Within ωB97X-D3(BJ), gaseous ReI3⁺ (quartet, cation of: rhenium triiodide) is found to have a Re–I interatomic distance (central atom to ligand) of 2.465 Å and an angle subtended at Re by two I atoms of 120 °. gaseous ReI3 was studied in PBE0-D3(BJ), where its d(Re-I), centre to ligand equals 2.571 Å, its q<sub>IAO</sub> of the central Re equals 0.75 e and its Bader charge of the central Re atom equals 0.92 e.